Simulation summary

When BaGa₄Al₃ (space group P4/mmm, #123) is calculated with DFT (PBEsol), the bulk modulus B_0 is 58 GPa.
We ran PET-OMAD-S (machine-learned potential) on BeZn₂STe₂ (space group P6₃mc, #186) ((112̄0) biaxial strain, ε = +3%) and found that its E(ε) − E(0) is 14.97 meV per atom and its average in-plane stress (tensile positive) is 3.347 GPa.
We ran v2-sregTM on RuCoPbO₆ (space group P312, #149) (pressure: 4 GPa) and found that its total magnetic moment per atom is 0.30 μB per atom.
When MnFe₂Si (space group Fm3̄m, #225) ((110) biaxial strain, ε = -0.8%) is calculated with DFT (PBEsol), the DOS within ~0.2 eV of E_F is 0.986 states/eV per atom, the average band velocity magnitude at E_F is 1.345 10⁵ m/s, the DOS spin polarization near E_F is 98.11 %, the largest atomic spin magnetic moment is 2.387 Bohr magnetons, the E(ε) − E(0) is 2.088 meV per atom and the average in-plane stress (tensile positive) is -4.144 GPa.
When HgSc₄As₄S (space group R3m, #160) is calculated with r²SCAN+D3(BJ), the cell volume per atom is 27.5 Å3/atom.
We ran DFT (r2SCAN) on Rh₂CuGa (space group Fm3̄m, #225) (remark: without LO-TO splitting) and found that its highest optical phonon frequency at Γ is 233 cm⁻¹.
When HP-Bi2O3 (space group P31c) (+1.6% biaxial strain in the (0001) plane) is calculated with evGW@r²SCAN, the calculated band-gap energy is 2.61 eV. Experimentally, Bi2O3 (phase not stated) has a band gap of 2.8 eV (n-type).
When GeBi2SeTe3 (space group R3m) (+3.6% biaxial strain in the (11-20) plane, other dimensions held) is calculated with rVV10, the lowest zone-center optical phonon frequency (negative if imaginary) is 20.30 cm⁻¹.